Calculated properties

adsorbed SnCl4 on amorphous SiO2 at an OH coverage of 4.1 groups per nm², adsorbed without dissociation, 0.69/nm²
functional: r2SCAN+rVV10
remark: one small patch, and a learned potential made the glass; the surface is metastable, as it has a lower form
Q_Bader(adsorbate), net: 0.02 e
vacuum energy level shift on adsorption: 0.05 eV

the aqueous cleavage of the Si-N bond of SiF3-NHSiH3 (a cluster model of silicon nitride) by H2SO4, 3 further explicit waters, etchant at 1 mol/L, its parts already together, associative path
functional: LC-ωPBE-D3(BJ)/SMD//B3LYP-D4
remark: this method missed its lab check; the change with temperature is unreliable; rough, as its top isn't a saddle; ωB97M-V's Si-N barriers are far below those from measured etch rates
log10 of the Eyring rate constant per bond (s⁻¹) at 80 °C and 1 M preassociated etchant: 4.8
log10 of the Eyring rate constant per bond (s⁻¹) at 160 °C and 1 M preassociated etchant: 4.5

(111)-oriented CdF2 surface, reaction CdCl* + F* → Cd vacancy + CdFCl(g) at a top Cd atom (originally bonded to 7 F), surface unit cell of 1.50 nm²
functional: rev-vdW-DF2//r2SCAN+rVV10
remark: not checked against measurements
etch product desorption energy: 3.72 eV

ruthenium phosphide (Ru2P) [Pnma], r²SCAN geometry, b < a < c setting
functional: HSE
⟨vF⟩: 3.13 ×10⁵ m/s